compound  space group  system  theory  remark  conduction-band effective mass [m0]  observed
Sc2InAlO6  P-6m2  on the lattice of Sc2YAlO6  PBEsol  -  0.51  -
HfO8Ti2Zr  #6  +1.6% biaxial strain in the (001) plane  PBE  -  1.04  -
anatase TiO2  I41/amd  -  RPBE  -  0.62  electron mass 1 m_e (anatase, approximate)
AgBiBr6CsK  #216  +0.75% biaxial strain in the (110) plane  PBEsol  doubtful  0.28  -